Task: estimate the r2SCAN meta-GGA result for Ca$_{4}$O$_{3}$F$_{2}$ (space group C2/m, monoclinic).
Answer: ⟨V$_{Bader}$⟩(Ca) 12.0 Å^3, ⟨V$_{Bader}$⟩(O) 18.2 Å^3 and ⟨V$_{Bader}$⟩(F) 16.5 Å^3

Q: What does r2SCAN+rVV10 give for CdZnTeSe (space group Cc)?
A: The Cd 4d PDOS per atom integrated over occupied states is 10, the VBM-referenced center of mass of the occupied Cd 4d partial DOS is -8.26 eV, the Zn 3d PDOS per atom integrated over occupied states is 10, the VBM-referenced center of mass of the occupied Zn 3d partial DOS is -6.65 eV, the Te 5s PDOS per atom integrated over occupied states is 1.9 and the VBM-referenced center of mass of the occupied Te 5s partial DOS is -10.87 eV.

Task: estimate the r2SCAN+rVV10 result for ScTeCl (space group Pmmn, orthorhombic).
Answer: avg. Bader charge (Sc) 1.80 e, avg. Bader charge (Te) -1.07 e and avg. Bader charge (Cl) -0.72 e

Task: estimate the r2SCAN+rVV10 shifted to the HSE06 gap result for SrZnSb (space group C2/m, monoclinic).
Answer: n$_{∞}$ 3.59, high-frequency dielectric constant ε$_{∞}$ 12.9, n(589 nm) 4.34, long-wavelength Δn 0.469, Δn(589 nm) 0.755 and direct-transition absorption onset at α = 1 × 10⁴ cm⁻¹ 1.01 eV